Simulation summary

elementary step Ru(acac)2(CO)2(ads) → Ru(acac)(CO)2(ads) + acac(ads) on CO-precovered Ru(10-15) (5.9 CO/nm²), 1.69 nm² cell, acac: acetylacetonate | harmonic transition-state theory on RPBE//rev-vdW-DF2 (remark: any barrier to entering the layer is left out; DFT didn't follow the whole path; may be too fast, as any rise to the separated fragments isn't counted) | log10 of the reaction probability per collision from the gas (300 °C, if the layer doesn't block it) -29.8
gaseous AlMe3(PMe3), name: trimethyl(trimethylphosphine)aluminium | binary-encounter-Bethe (BEB) theory on G0W0 levels//ωB97X-D3(BJ) (remark: not checked against measurements) | total electron-impact ionization cross section at 70 eV 27.2 Å² | total electron-impact ionization cross section at 100 eV 25.8 Å² | total electron-impact ionization cross section at 200 eV 19.8 Å² | total electron-impact ionization cross section at 500 eV 11.2 Å² | total electron-impact ionization cross section at 1000 eV 6.73 Å²
surface dissociation step CHCCHCHCHC* + * → CCHCHCHCC* + H* on Al/Ru-terminated RuAl(110) | r2SCAN+rVV10//rev-vdW-DF2 (remark: the same calculation in rev-vdW-DF2 missed its lab check; the slab's lower magnetic state isn't used) | activation barrier from the adsorbed reactant 1.00 eV
wurtzite Zn0.67Mg0.33O alloyed with Ca at 8.33% of the cation sites, fully relaxed, one Zn28Mg16Ca4O48 SQS, lowest unconstrained polarization switching pathway found for 48 f.u. | HSE06 on r2SCAN+rVV10 geometries | theoretical band gap (at the transition state) 3.47 eV
zinc blende cadmium telluride [No. 216], point defect Ru_Cd, μ_tot(q = +2) = 0 μB, μ_tot(q = +1) = 1 μB | HSE06 (remark: such barriers missed their lab check, and real ones can be far lower) | Marcus capture barrier (electron capture at charge +2) 0.89 eV | classical capture barrier from the configuration-coordinate curves (hole capture at charge +1) 0.01 eV | Marcus capture barrier (hole capture at charge +1) 0.01 eV
cassiterite (tin dioxide), point defect Pd_Sn, charge -1, spin 1/2, about C2h symmetry, nucleus: O with 1 Pd at 2.04 Å and 2 Sn at 2.05 Å, 2.04 Å from the atom with the most spin, mean of 2 alike | DD-PBE0 on HSE06 geometries | isotropic ¹⁷O hyperfine coupling a -20.9 MHz | axial ¹⁷O hyperfine coupling b (A∥ = a + 2b) -3.43 MHz | quadrupole coupling eQVzz/h of ¹⁷O 8.02 MHz | net spin on the atom (in its Voronoi cell) 0.017 electrons
gaseous RuH(hfac)(CO)2, name: dicarbonyl(hexafluoroacetylacetonato)hydridoruthenium | G0W0@ωB97X-D3(BJ)//ωB97X-D3(BJ) (remark: not checked against measurements) | binding energy of occupied level 31 (counted from the highest, with levels of like energy grouped) 35.1 eV | binding energy of occupied level 32 (counted from the highest, with levels of like energy grouped) 38.4 eV
elementary step CH3CH2I* → CH3CHI* + H* on EtCp-covered Mo(110) (2.3 EtCp nm⁻²), supercell area of 1.75 nm² | RPBE//rev-vdW-DF2 (remark: a reactant or product has no intact minimum; further bonds break past the saddle; the reactant is unbound in this method, so this means little) | activation barrier from the adsorbed reactant 1.59 eV